Simulation summary

crystal; case; method; remark; Bader charge on the kicked Si atom before the kick [e]; mean Bader charge ⟨q_Si⟩ of its bonding partners before the recoil [e]
clean Si(100)-p(2×2) (buckled dimers) + 5.1 HBr/nm²; recoil ejection of SiH2 from the surface, SiH2 recoiling as a unit along the outward normal, bound to the surface by 2 Si–Si bonds, its Si initially 2.05 Å below the uppermost atom, 1.18 nm² supercell at 0 K; r²SCAN; Bader's method divides the host's own bonds unreliably; 1.37; -0.07